First-principles data

Calculations on MnBiAgCl₆ (P3̄1c) with r²SCAN+U+rVV10 yield an electron effective mass m* of 1.10 m0.

Calculations on Cs3InV2Cl9 (C2/m) with r²SCAN+U+rVV10 shifted to the HSE06 gap yield a static refractive index n(0) of 2.41, an ε_inf of 5.80, a refractive index at a wavelength of 589 nm of 1.89, a long-wavelength refractive-index anisotropy of 1.205, a birefringence Δn at 589 nm of 0.432 and an E_onset (direct absorption, α = 1/μm) of 0.94 eV.

Calculations on GaLaBaSe₄ (P2₁/m) with r²SCAN+rVV10 shifted to the HSE06 gap yield a calculated absorption onset relative to the band gap of 0.99 eV, an E_onset (direct absorption, α = 10/μm) of 3.42 eV, an optical absorption coefficient for vertical transitions at a wavelength of 589 nm of 0.00 per μm and a η_max of an ideal 0.5 μm thick solar cell (direct transitions only) of 4.2 %.

With DFT-r2SCAN, we obtain for Sn₃Zn₂La₂ (Cmcm) a C_abs/V of a small sphere in water (400–700 nm) of 13 μm²/μm³ and a C_abs/V of a small sphere in water (700–1350 nm) of 4.8 μm²/μm³.

Calculations on scheelite-type CrErO₄ with r²SCAN+U yield a ΔH_f of -2.81 eV per atom.

With r²SCAN+rVV10, we obtain for RhLa₄PTe₂ (P2/m) a DOS at the Fermi level of 0.81 per eV per atom.

Calculations on Ga₂Te₃ (Cm) with r²SCAN+rVV10 yield a ΔH_f of -0.29 eV per atom. Experimentally, Ga2Te3 (F-43m) has a formation enthalpy of -193 kJ/mol, or -0.40006 eV/atom (298 K, calorimetry).

With DFT-r2SCAN, we obtain for La3NiPt (P21/m) a first-neighbor distance r(Ni–Ni) of 2.47 Å, a La–Ni nearest-neighbor distance of 2.75 Å and a La–Pt nearest-neighbor distance of 2.98 Å.

With DFT-HSE06, we obtain for Sr2CoMoO6 (P-1) a max. abs. magnetic moment per Co atom (within atomic spheres) of 2.63 μ_B.

Calculations on TiV3O8 (Cc) with r²SCAN+U yield a modulus of elasticity in shear of 61.5 GPa, an E-modulus of 164 GPa, a Poisson ratio (ν) of 0.34, a theoretical density of 3.92 g cm⁻³, a bulk modulus −V(∂P/∂V) of 168 GPa and an elastic anisotropy index Aᵁ of 0.19.

Calculations on C₂₈H₂₄N₂S₂ (P1̄) with r²SCAN+rVV10 yield a calculated minimum vertical gap between the valence and conduction bands of 2.22 eV.

Calculations on CrCuF₅ (C2/m) with r²SCAN+U yield a maximum integrated spin magnetization within an atomic sphere of 2.39 μ_B.

With DFT-HSE06, we obtain for GdRbCl₄ (P2/c) a calculated band gap of 6.10 eV.

Calculations on LaTa4N6 (Cmcm) with DFT-r2SCAN yield a DOS at the Fermi level of 0.19 per eV per atom.

Calculations on VAg₂BaS₄ (I222) with DFT-r2SCAN yield a cell volume per atom of 23.6 Å3/atom.

Calculations on InSbTe2 (R3m) with r²SCAN+rVV10 yield an interband absorption onset energy of 0.42 eV, a −Re(ε)/Im(ε) at a wavelength of 633 nm of 0.04, a solar absorptance at zero transmittance of 36 %, a light transmittance τ_v of a 10 nm layer of 11 %, a hyperbolic window width of 0.00 eV and an average interband ε₂ between 800 and 2500 nm of 28.

Calculations on HfAc₂Rb₂Se₆ (C2/m) with r²SCAN+rVV10 yield a ΔH_f of -1.89 eV per atom.

With DFT-r2SCAN, we obtain for Mg2Ni2Ge3 (C2/m) a C_abs/V of a small sphere in water (400–700 nm) of 15 μm²/μm³ and a C_abs/V of a small sphere in water (700–1350 nm) of 5.6 μm²/μm³.

Calculations on MoSi2-type Hf2Cu (I4/mmm) with DFT-r2SCAN yield an average Cu Bader charge of -1.22 e.

With DFT-r2SCAN, we obtain for Np₃Se₄ (I4̄3d) an imaginary part of the interband dielectric function at 3 eV of 4.0 and an imaginary part of the interband dielectric function at 5 eV of 11.

Calculations on IrScSrO₆ (P312) with DFT-r2SCAN yield a modulus of elasticity in shear of 38.3 GPa, an E-modulus of 101 GPa, a Poisson ratio (ν) of 0.32, a theoretical density of 5.44 g cm⁻³, a bulk modulus −V(∂P/∂V) of 83.9 GPa and an elastic anisotropy index Aᵁ of 0.97.

Calculations on Fe₂Ta (P6₃/mmc) with DFT-r2SCAN yield a N(E_F) including spin-orbit coupling of 0.86 per eV per atom and a SOC-corrected cohesive energy of 5.66 eV per atom.

With r²SCAN+rVV10, we obtain for Bi₂Al₂Y₅ (Cmce) a ⟨V_Bader⟩(Y) of 18.5 Å3, a ⟨V_Bader⟩(Al) of 35.2 Å3 and a ⟨V_Bader⟩(Bi) of 44.7 Å3.

Calculations on ordered CuAlTe₀.₅Se₁.₅ (C2) with r²SCAN with spin–orbit coupling yield a depth of the split-off band below the valence-band maximum of 0.19 eV, a spin splitting ΔE_VB of 3 meV, a linear spin-splitting coefficient for holes of 0.17 eV Å, a conduction band spin-splitting energy of 1 meV and a CB spin-splitting coefficient α of 0.10 eV Å.

Calculations on TiCoOsAl (F-43m) with DFT-HSE06 yield a calculated minimum vertical gap between the valence and conduction bands of 1.03 eV, a calculated electronic band gap E_g with SOC included of 0.95 eV and a calculated lowest direct bandgap including spin-orbit interaction of 0.97 eV.

Calculations on InZrSc₂B (P4/mmm) with DFT-r2SCAN yield a DOS at the Fermi level of 0.24 per eV per atom.

With r²SCAN+rVV10, we obtain for Sn₂BiCl₇ (C2/c) a Bi 6s electron count per atom (filled states) of 2.0, an occupied Bi 6s band center relative to the valence band maximum of -9.60 eV, a Bi 6p electron count per atom (filled states) of 1.8, a Sn 5s electron count per atom (filled states) of 1.9, an occupied Sn 5s band center relative to the valence band maximum of -4.09 eV and a Sn 5p electron count per atom (filled states) of 1.4.

With DFT-HSE06, we obtain for NH₄PdCl₃ (P4̄m2) a max. abs. magnetic moment per Pd atom (within atomic spheres) of 1.00 μ_B.

Calculations on WNa₂CsBr₈ (P1̄) with r²SCAN+U+rVV10 shifted to the HSE06 gap yield a calculated absorption onset relative to the band gap of 0.20 eV, an E_onset (direct absorption, α = 10/μm) of 1.64 eV, an optical absorption coefficient for vertical transitions at a wavelength of 589 nm of 10 per μm and a η_max of an ideal 0.5 μm thick solar cell (direct transitions only) of 27.5 %.

With r²SCAN+rVV10, we obtain for HgLiI₃ (Cmc2₁) an average Li Bader charge of 0.91 e, an average Hg Bader charge of 0.44 e and an average I Bader charge of -0.45 e.

Calculations on GaIn₂Ni₂ (Immm) with DFT-r2SCAN yield an elastic stiffness C11 of 197 GPa, an elastic stiffness C12 of 95.9 GPa, an elastic stiffness C13 of 76.4 GPa, an elastic stiffness C22 of 206 GPa, an elastic stiffness C23 of 64.9 GPa and an elastic stiffness C33 of 170 GPa.

Calculations on In₂ZnTe₄ (P4̄2m) with r²SCAN+rVV10 yield an electron density-of-states effective mass of 0.41 m0, an electron effective density of states (Nc) at 300 K of 6.6e+18 cm^-3, an energy separation between the two lowest conduction bands of 0.00 eV, a hole effective mass m_p* of 0.55 m0, a density of states effective mass of holes of 1.3 m0 and an effective density of states at the valence band edge at 300 K of 3.6e+19 cm^-3.